First-principles data

## amorphous SiO2 with a surface OH density of 4.1 nm⁻², surface O atom (bonded to H and Si, and to Ta of the adsorbate; donating an H bond to O; 0.1 Å below the adsorbate-free surface's top heavy atom) beside intact adsorbed TaF5, coverage 0.69 per nm²
PBEsol ΔSCF on r2SCAN+rVV10 geometries results
remark: its lab check passed, but had no case like this; one small patch, and a learned potential made the glass; the surface is metastable, as it has a lower form
O 1s XPS peak position on a binding-energy scale zeroed at the adsorbate-free surface's vacuum level and calibrated with one measured line: 539.12 eV
O 1s relative binding energy (substrate line set to zero): 0.96 eV

## F-terminated amorphous Al2O3 (7.2 F nm⁻²), O atom (bonded to C) of intact adsorbed CoCp(CO)2, coverage 0.90 per nm²
HSE06 ΔSCF on r2SCAN+rVV10 geometries results
remark: its lab check passed, but had no case like this; one small patch, and a learned potential made the glass; the surface is metastable, as it has a lower form; a bond of the surface opens
O 1s XPS peak position on a binding-energy scale zeroed at the adsorbate-free surface's vacuum level and calibrated with one measured line: 539.78 eV
O 1s relative binding energy (substrate line set to zero): 2.06 eV

## monoclinic HfO2(-111) hydroxylated to 2.3 bridged and 2.3 terminal OH groups/nm², surface O atom (bonded to Hf, and to Hf of the adsorbate; 0.3 Å above the adsorbate-free surface's top heavy atom) beside the adsorbed product of the step O-H* + O-Hf(NEt2)3* → (O)2Hf(NEt2)2* + HNEt2 (earlier: Hf(NEt2)4 binds at O-H and loses NEt2 as HNEt2), coverage 0.76 per nm²
HSE06 ΔSCF on r2SCAN+rVV10 geometries results
remark: its lab check passed, but had no case like this; the product may have lower forms
O 1s XPS peak position on a binding-energy scale zeroed at the adsorbate-free surface's vacuum level and calibrated with one measured line: 534.00 eV
O 1s relative binding energy (substrate line set to zero): -1.20 eV

## Si(100)-(2×1), with one OH and one H on each dimer, and every OH on the same side of the row, surface O atom (bonded to H and Si, and to Al of the adsorbate; donating an H bond to O; 0.1 Å below the adsorbate-free surface's top heavy atom) beside intact adsorbed AlCl3, coverage 0.85 per nm²
PBEsol ΔSCF on r2SCAN+rVV10 geometries results
remark: its lab check passed, but had no case like this
O 1s XPS peak position on a binding-energy scale zeroed at the adsorbate-free surface's vacuum level and calibrated with one measured line: 537.70 eV

## AlN(0001) with OH (θ = 3/4) and H2O (θ = 1/4) coadsorbed on separate top-layer Al atoms, surface O atom (bonded to 2 H and Al; donating 2 H bonds to O; level with the surface's top heavy atom; one of 3 alike)
r2SCAN ΔSCF on r2SCAN+rVV10 geometries results
remark: its lab check passed, but had no case like this; the slab has an unscreened polarization field; the surface is metastable, as it has a lower form
O 1s photoelectron peak position on a vacuum-referenced binding-energy scale calibrated with one experimental line: 538.47 eV

## monoclinic ZrO2(-111) hydroxylated to 4.5 bridged OH groups/nm², O atom (in C9H17N2O3Zr; bonded to 2 O) of the adsorbed product of the step O-Zr(C5H5)(NMe2)2* + O3 → O-Zr(NMe2)2(C5H5O3)* (earlier: ZrCp(NMe2)3 binds at O-H and loses NMe2 as HNMe2), coverage 0.75 per nm²
PBEsol ΔSCF on r2SCAN+rVV10 geometries results
remark: its lab check passed, but had no case like this; the product may have lower forms; less sure, as electrons probably drifted into a level that the hole pulls down
O 1s XPS peak position on a binding-energy scale zeroed at the adsorbate-free surface's vacuum level and calibrated with one measured line: 539.21 eV
O 1s relative binding energy (substrate line set to zero): 4.38 eV

## (0001) face of ruthenium with 25% of its hcp hollows filled by oxygen in a 2×2 superstructure, surface O atom (bonded to 3 Ru, and to Ta of the adsorbate; 0.1 Å above the adsorbate-free surface's top heavy atom) beside intact adsorbed TaCl5, coverage 0.99 per nm²
PBEsol ΔSCF on r2SCAN+rVV10 geometries results
remark: its lab check passed, but had no case like this
binding energy Eb of the oxygen 1s level with respect to the Fermi energy after calibration to one experimental line: 531.30 eV

## p(2×2)-O/Ir(111) (0.25 ML, fcc hollow), surface O atom (bonded to H, and to Si of the adsorbate; 1.8 Å above the adsorbate-free surface's top heavy atom) beside reacted SiH3Cl (split into ClSi (on Ir and O), 2 × H (on Ir) and OH (with O from the slab, with no bond to the surface)), coverage 0.98 per nm²
r2SCAN ΔSCF on r2SCAN+rVV10 geometries results
remark: its lab check passed, but had no case like this; other products may be lower
binding energy Eb of the oxygen 1s level with respect to the Fermi energy after calibration to one experimental line: 531.33 eV

## Mo(110), with half a layer of O in threefold hollows (2×1), O atom (in C2F3O2; bonded to C) of reacted CF3COOH (split into C2F3O2 (on Mo) and H (on Mo)), coverage 0.89 per nm²
RPBE ΔSCF on r2SCAN+rVV10 geometries results
remark: its lab check passed, but had no case like this; other products may be lower
binding energy Eb of the oxygen 1s level with respect to the Fermi energy after calibration to one experimental line: 531.26 eV